Computed values

| Crystal | Space group | Theory | Result |
|---|---|---|---|
| Li2BaSbH | Cmcm | r2SCAN | density of states effective mass for electrons 0.47 m_e; 300 K effective density of conduction-band states NC 8e+18 cm⁻³; energy separation to the next conduction band 0.40 eV; effective mass of holes 0.32 m_e; valence-band density-of-states effective mass 0.50 m_e; hole effective density of states (Nv) at 300 K 8.8e+18 cm⁻³ |
| BaCaZnP2 | Cmc2_1 | r2SCAN+rVV10 | density of states effective mass for electrons 1.2 m_e; 300 K effective density of conduction-band states NC 3.2e+19 cm⁻³; energy separation to the next conduction band 1.13 eV; effective mass of holes 0.45 m_e; valence-band density-of-states effective mass 0.66 m_e; hole effective density of states (Nv) at 300 K 1.3e+19 cm⁻³ |
| Rb3AcO3 | Imma | r2SCAN+rVV10 | density of states effective mass for electrons 0.46 m_e; 300 K effective density of conduction-band states NC 7.9e+18 cm⁻³; energy separation to the next conduction band 1.36 eV; effective mass of holes 2.4 m_e; valence-band density-of-states effective mass 3.8 m_e; hole effective density of states (Nv) at 300 K 1.8e+20 cm⁻³ |
| RbNa2HgF8 | P-1 | r2SCAN | density of states effective mass for electrons 37 m_e; 300 K effective density of conduction-band states NC 5.7e+21 cm⁻³; energy distance to the next-lowest conduction band with the same spin orientation 0.00 eV; valence-band density-of-states effective mass 40 m_e; hole effective density of states (Nv) at 300 K 6.5e+21 cm⁻³; valence-band separation Ev1 − Ev2 within the VBM spin channel 0.00 eV |
| NaPuSiS4 | P-1 | r2SCAN | density of states effective mass for electrons 10 m_e; 300 K effective density of conduction-band states NC 8.2e+20 cm⁻³; energy distance to the next-lowest conduction band with the same spin orientation 0.03 eV; E_CBM(opposite spin) − E_CBM 1.59 eV; effective mass of holes 28 m_e; valence-band density-of-states effective mass 10 m_e |
| SrIn2P2 | R-3m | r2SCAN+rVV10 | density of states effective mass for electrons 0.11 m_e; 300 K effective density of conduction-band states NC 9e+17 cm⁻³; energy separation to the next conduction band 0.91 eV; effective mass of holes 0.19 m_e; valence-band density-of-states effective mass 0.30 m_e; hole effective density of states (Nv) at 300 K 4.1e+18 cm⁻³ |
| CsCaCuH4 | P2_1/m | r2SCAN | density of states effective mass for electrons 0.97 m_e; 300 K effective density of conduction-band states NC 2.4e+19 cm⁻³; energy separation to the next conduction band 0.65 eV; effective mass of holes 2.1 m_e; valence-band density-of-states effective mass 3.8 m_e; hole effective density of states (Nv) at 300 K 1.9e+20 cm⁻³ |
| TlAgCoBr4 | I-4 | r2SCAN+U+rVV10 | density of states effective mass for electrons 20 m_e; 300 K effective density of conduction-band states NC 2.2e+21 cm⁻³; energy distance to the next-lowest conduction band with the same spin orientation 0.00 eV; E_CBM(opposite spin) − E_CBM 1.23 eV; effective mass of holes 2.9 m_e; valence-band density-of-states effective mass 2.4 m_e |
| CsVP2S7 | C2 | r2SCAN | density of states effective mass for electrons 8.2 m_e; 300 K effective density of conduction-band states NC 5.9e+20 cm⁻³; energy distance to the next-lowest conduction band with the same spin orientation 1.02 eV; effective mass of holes 7.8 m_e; valence-band density-of-states effective mass 4.7 m_e; hole effective density of states (Nv) at 300 K 2.6e+20 cm⁻³ |
| CoAsO4 | Imma | r2SCAN+U | density of states effective mass for electrons 1.3 m_e; 300 K effective density of conduction-band states NC 3.6e+19 cm⁻³; energy separation to the next conduction band 0.27 eV; effective mass of holes 4.5 m_e; valence-band density-of-states effective mass 17 m_e; hole effective density of states (Nv) at 300 K 1.8e+21 cm⁻³ |
| NaNiGaF6 | P42nm | r2SCAN+U | density of states effective mass for electrons 21 m_e; 300 K effective density of conduction-band states NC 2.5e+21 cm⁻³; energy distance to the next-lowest conduction band with the same spin orientation 0.00 eV; valence-band density-of-states effective mass 27 m_e; hole effective density of states (Nv) at 300 K 3.6e+21 cm⁻³; valence-band separation Ev1 − Ev2 within the VBM spin channel 0.00 eV |
| Cs2NaZrCl6 | Fm-3m | r2SCAN+rVV10 | density of states effective mass for electrons 2.6 m_e; 300 K effective density of conduction-band states NC 1e+20 cm⁻³; energy distance to the next-lowest conduction band with the same spin orientation 0.00 eV; E_CBM(opposite spin) − E_CBM 0.38 eV; effective mass of holes 8.2 m_e; valence-band density-of-states effective mass 9.0 m_e |